Calculated properties

Crystal  Space group  Case  Theory  Volume [Å^3/atom]
tetragonal Ga$_2$ZnZr  P4/mmm, No. 123  under 1.5 GPa pressure  SG4  16
tetragonal Mo$_2$ZrN$_3$  P4/mmm, No. 123  -  vdW-DF3-opt1  11
tetragonal Ga$_2$AgLiS$_4$  I-42m, No. 121  -  BEEF-vdW  21
CuAlSnSe4  I-4  -2% biaxial strain in the (001) plane  LAK  26
monoclinic Bi$_2$CuF$_8$  C2/m, No. 12  -  DFT-PBEsol  14
rhombohedral WLu$_3$Y$_3$O$_{12}$  R3, No. 146  -  DFT-r2SCAN  13
K4Au4Se3S  Pm  -  r²SCAN+SOC  32
tetragonal Cu$_4$Ni  I4/m, No. 87  (001) in-plane biaxial strain of +1.2%  AM05  11
tetragonal VW$_2$Ta$_3$  P4/mmm, No. 123  -  SG4  16
rhombohedral Zr$_3$N$_2$  R-3m, No. 166  -2.4% axial strain in the [1-100] direction  PET-MAD-S 1.6 (machine-learned potential)  15
orthorhombic Tl$_2$O$_2$ClI  Pmm2, No. 25  (001) in-plane biaxial strain of +3.6%  r²SCAN+D3(BJ)  24
monoclinic AuAgPt$_2$  P2/m, No. 10  -  HISS  16